Simulation summary

Within DFT (r2SCAN), WP (space group P63mc) (remark: doubtful: it includes the strain energy of another functional's geometry) is found to have an energy relative to the WC type structure of 582.6 meV/atom.

Within DFT (LDA), VN (space group P63mc, hexagonal) (remark: doubtful: it includes the strain energy of another functional's geometry) is found to have an energy relative to the WC type structure of 466.9 meV/atom.

MoP (space group Fm-3m, cubic) was studied in PET-MAD-S 1.6 (machine-learned potential), where its energy relative to the WC type structure equals 708.8 meV/atom.